Formula & Case & Theory & Remark & Result \\
\hline
HfO₂ (polar orthorhombic Pca2₁) doped with Nd on 6.25% of the cation sublattice and charge-balanced by vacancies on 1.56% of O sites & film orientation (001), biaxial strain -2%, alloy model: one Hf₃₀Nd₂O₆₃ SQS, domain state: single, tensor axes: 1 = long axis, 3 = P direction from the fluorite reference & LDA & not checked against measurements & clamped-film piezoelectric coefficient d33,f along the film normal -2.90 pm/V \\
isolated neutral K–Hg atom pair & lowest state found, referenced to the free atoms & scalar-relativistic Hartree-Fock & not checked against measurements & interatomic potential at 2.2 Å 3.809 eV; interatomic potential at 2.4 Å 2.272 eV; interatomic potential at 2.6 Å 1.364 eV; interatomic potential at 2.8 Å 0.824 eV; interatomic potential at 3 Å 0.501 eV; interatomic potential at 3.25 Å 0.275 eV \\